Calculated properties

L12 TaCo3 [Pm-3m] was studied in DFT (PBEsol), where its density of states within about 0.2 eV of the Fermi energy equals 0.969 states/eV per atom, its mean Fermi velocity ⟨v$_F$⟩ equals 2.552 10⁵ m/s, its Voigt–Reuss–Hill shear modulus equals 151.4 GPa, its E$_{VRH}$ equals 383.5 GPa, its C$_{11}$ equals 415.4 GPa and its C$_{12}$ equals 202.7 GPa.
Within r2SCAN meta-GGA, Br$_3$Cl$_3$Cs$_2$Sn$_2$ [Pmm2] (+1.2% biaxial strain in the (001) plane) is found to have a d$_{max}$ from Br to its first coordination shell of 3.122 Å and a strain along the (001) plane normal of -1.124 %.